SnSO4 [Pnma, #62] | r2SCAN+rVV10 | energy of formation: -1.52 eV per atom [experimental value: formation enthalpy = -1.532 eV/atom (298.15 K)]
yttrium gold gallium oxide Y2AuGaO5 [P31m, #157] | HSE | calculated least direct gap: 3.38 eV | calculated band gap with spin-orbit coupling: 3.18 eV
intermetallic Pd2Cu [P-3m1, #164], (01-11) face | r²SCAN | surface energy: 1.53 J/m²
lead cadmium bromide Pb3CdBr8 [P63mc, #186], point defect Tl(Pb) | r2SCAN, against HSE06's band edges | defect's deepest level, from the nearer band edge: 1.37 eV | defect's acceptor level, above the valence-band top: 1.37 eV | defect's classical barrier to capture: 0.55 eV | peak energy of the acceptor's emission: 1.44 eV
hafnium tungsten nitride Hf11WN16 [P2, #3], no spin | r2SCANh | density: 13.00 g/cm³
intermetallic NiZn2 [Cmcm, #63], (1 3 0) face | RPBE (remark: on (130), nearest to Ni and Zn) | barrier to splitting gaseous CO2 in RPBE: 1.02 eV | transition-state energy for splitting CO2 in RPBE: 1.02 eV | energy of CO2's fragments side by side in RPBE: 0.52 eV
K16Cd8OTe15 [Pmc21, #26] | r2SCAN+rVV10 | volume: 36.9 Å³ per atom
intermetallic NiAuGa [P4mm, #99] | r2SCAN+rVV10 | bulk modulus: 169 GPa